Computed values

Formula	Space group	System	Theory	Remark	Result
HfN	Fm-3m, no. 225	free-standing (110) slab, 1.75 nm thick,, at 300 K, for charge transport in the [1-10] direction in a slab of 11 atomic planes	PBEsol on rescaled r2SCAN geometries	not checked against measurements	G_ball/W 20.3 G₀/nm; specific ballistic conductance Gb/A 0.900 ×10¹⁵ S/m²; ballistic conductance per unit area normalised by its bulk value 0.769; electrical conductivity normalized to the bulk value for the same constant relaxation time 0.504; ratio of majority-spin to total ballistic conductance 55 %
Co	Fm-3m	Ti-Ti pair (Ti on Co's site), 108-site supercell	RPBE on rescaled r2SCAN geometries	the same calculation in r2SCAN missed its lab check on indium's pairs in Cu and Ag	binding energy Eb in the most energetically favorable arrangement identified (positive values indicate attraction) 0.064 eV
sapphire (Al2O3)	-	Zn on the Al site neighboring Cl on the O site (Zn(Al)–Cl(O)), q = +1, S = 1/2, approximately C1 symmetry	PBEsol on HSE06 geometries	-	summed spin population Σρ(Al) -0.01 electrons; summed spin population Σρ(Cl) 0.01 electrons; summed spin population Σρ(O) 0.99 electrons; summed spin population Σρ(Zn) 0.01 electrons
gaseous Cu(acac)(C2Me2)	-	name: (acetylacetonato)(2-butyne)copper	G0W0@ωB97X-D3(BJ)//ωB97X-D3(BJ)	not checked against measurements	binding energy of occupied level 1, counted from the highest, with levels of like energy grouped 8.0 eV; binding energy of occupied level 2, counted from the highest, with levels of like energy grouped 8.1 eV; binding energy of occupied level 3, counted from the highest, with levels of like energy grouped 8.8 eV; binding energy of occupied level 4, counted from the highest, with levels of like energy grouped 9.0 eV; binding energy of occupied level 5, counted from the highest, with levels of like energy grouped 9.3 eV; binding energy of occupied level 6, counted from the highest, with levels of like energy grouped 10.2 eV
monoclinic HfO2	-	Os on the Hf site (Os(Hf)), charge -1, spin 1/2, about C1 symmetry, nucleus: O with 1 Os at 2.01 Å and 2 Hf at 2.03 to 2.07 Å, 2.01 Å from the atom with the most spin	r2SCAN on HSE06 geometries	-	nuclear quadrupole coupling constant of ¹⁷O -3.33 MHz; N↑ − N↓ in the atom's Voronoi cell 0.034 electrons
crystalline InAlP2 (P-4m2) with 3.4×10²⁰ cm⁻³ of Si impurities at 3.12% In-site occupancy	-	atomically ordered alloy, neutral dopants on a regular lattice, r2SCAN cell of the dopant-free crystal, SOC off	r2SCAN	the same calculation in HSE06 missed its lab check	theoretical change in the gap between the host-like VBM and CBM on doping -0.051 eV
gas-phase reaction Hf(N(CH3)2)3Cp + cyclo[NHSiH2NHSiH2] → Hf(NHSiH2NHSiH2N(CH3)2)(N(CH3)2)2Cp	-	second reactant: a molecular model of a silazane ring of two Si; surface modeled: silicon nitride	ωB97X-D3(BJ)	a structure keeps a stray imaginary mode	R_Si–N (reacting bond in reactant 2) 1.73 Å; Mayer bond order of the second reactant's reacting silicon–nitrogen bond 1.05; q_Hirshfeld(Si) at the reaction site in reactant 2 0.42 e
zincblende CdTe	F-43m, no. 216	Os on the Cd site (Os(Cd)), total spin moment of 0 μB in the +2 charge state and 1 μB in the +1 charge state	DD-r2SCAN	such values missed their lab check	Franck–Condon shift dFC in charge state +2, from the geometry of charge state +1 0.28 eV; electron–phonon coupling strength (Huang–Rhys factor) in charge state +2, from the geometry of charge state +1 31; effective mode energy in charge state +2, one-dimensional +2/+1 configuration coordinate 8 meV; Franck–Condon shift dFC in charge state +1, from the geometry of charge state +2 0.28 eV; electron–phonon coupling strength (Huang–Rhys factor) in charge state +1, from the geometry of charge state +2 29; effective mode energy in charge state +1, one-dimensional +2/+1 configuration coordinate 9 meV